Calculated properties

Formula  Space group  Case  Method  Remark  Result
rhombohedral Li4Ta3NbO12  R3, rhombohedral  -  MACE-MPA-0 (machine-learned potential)  -  volume per atom 10.9 Å3/atom
monoclinic Li4MgZnSiGeO8  Pm, monoclinic  -  rigid-ion Morse (force field)  -  incompressibility 113 GPa
FeNiTi2O6  R3  -  CHGNet 0.3.0 (machine-learned potential)  -  Voigt–Reuss–Hill shear modulus 44.31 GPa; Young's modulus (Voigt–Reuss–Hill average) 119.8 GPa; C11 227.7 GPa; C12 129.8 GPa; C13 92.50 GPa; C33 161.2 GPa
hexagonal La5Pb3  P6_3/mcm, hexagonal  Cd atom occupying a Pb lattice site (CdPb), 16.7% Cd  DFT-PBEsol  -  N(E) within ~0.4 eV of EF 1.235 states/eV per atom
hexagonal GaS  P-6m2, hexagonal  2D form, 1 layer  r2SCAN+D3(BJ)  -  electron affinity χ 3.63 eV
Ge3SiO8  C2/m  -  r2SCAN+D3(BJ)  -  computed maximum bandgap in the neighbourhood of the Fermi energy 3.209 eV; computed energy of the lowest unoccupied state relative to the highest occupied state 3.209 eV
beta-MoSi2  P6222  Ta substituting for Mo, 1 in 9  DFT-r2SCAN  -  computed maximum bandgap in the neighbourhood of the Fermi energy 0.236 eV; computed energy of the lowest unoccupied state relative to the highest occupied state 0.000 eV
rhombohedral Zn2SeTe  R3m, rhombohedral  neutral antisite Te on the Se sublattice (TeSe), under +0.5% of biaxial strain in the (0001) plane ({111} on the underlying cubic axes), 28-atom cell, from the pure elements  DFT-r2SCAN  doubtful: it includes the strain energy of another functional's geometry  defect formation enthalpy ΔHf 0.52 eV